First-principles data

amorphous indium gallium zinc oxide with an atomic ratio of In:Ga:Zn = 1:2:1, Ga atom (bonded to 5 O at 1.88 to 2.00 Å), defect-free, quenched sample 7
functional: LAK on r2SCAN geometries
remark: such values missed their lab check; a learned potential made the glass
NQCC C_Q for Ga-71: -9.4 MHz

splitting of Ta(CH$_{3}$)$_{3}$Cl$_{2}$* into Ta(CH$_{3}$)$_{2}$Cl$_{2}$* and CH$_{3}$* on the silicon-terminated (10-12) face of TaSi$_{2}$ already carrying 17.7 adsorbed tantalum atoms per square nanometer, 1.53 nm² cell
functional: harmonic transition-state theory on optB88-vdW//rev-vdW-DF2
remark: the same calculation in rev-vdW-DF2 missed its lab check on clean surfaces' barriers; the surface itself rearranges; it may split as it lands; the layer has a lower arrangement that the search missed; the saddle is mainly another motion than the bond's breaking; may be too fast, as any rise to the separated fragments isn't counted
log10 of the forward rate coefficient in s⁻¹ at 200 °C: 8.9
log10 of the forward rate coefficient in s⁻¹ at 300 °C: 9.7
log10 of the forward rate coefficient in s⁻¹ at 400 °C: 10.3